First-principles data

* TlSn2Se3 (Immm): r2SCAN+rVV10 formation energy -0.43 eV per atom